Simulation summary

Ruddlesden-Popper Ba$_{2}$SnO$_{4}$, (001) surface plane by G0W0 from r²SCAN, with the vacuum from r²SCAN => one-shot GW electron affinity at the most stable facet 0.38 eV, G₀W₀ ionization energy (IE) of the lowest-energy facet 5.13 eV
SrY$_{2}$Si$_{3}$O$_{10}$ in #2, (010) surface plane by band alignment in G0W0 (on r²SCAN's bands) => one-shot GW electron affinity at the most stable facet 0.26 eV
scheelite SrWO$_{4}$, (001) surface plane by band alignment in G0W0 (on r²SCAN's bands) => one-shot GW electron affinity at the most stable facet 1.80 eV
ZnIn$_{2}$GeN$_{4}$ in #121, (110) surface plane by G0W0 from r²SCAN, with the vacuum from r²SCAN (remark: from the mean of two faces 0.9 eV apart) => one-shot GW electron affinity at the most stable facet 5.02 eV, G₀W₀ ionization energy (IE) of the lowest-energy facet 6.54 eV
zinc tantalum nitride (Zn$_{2}$TaN$_{3}$) in #36, (100) surface plane by G0W0 from r²SCAN, with the vacuum from r²SCAN => one-shot GW electron affinity at the most stable facet 3.02 eV, G₀W₀ ionization energy (IE) of the lowest-energy facet 6.66 eV
Ca2Si5N8 in Cc, (110) surface by G0W0 from r²SCAN, with the vacuum from r²SCAN => one-shot GW electron affinity at the most stable facet 1.34 eV, G₀W₀ ionization energy (IE) of the lowest-energy facet 6.74 eV
calcium aluminum oxide (CaAl$_{2}$O$_{4}$) in #11, (010) surface plane by G0W0 from r²SCAN, with the vacuum from r²SCAN => one-shot GW electron affinity at the most stable facet -0.73 eV, G₀W₀ ionization energy (IE) of the lowest-energy facet 7.49 eV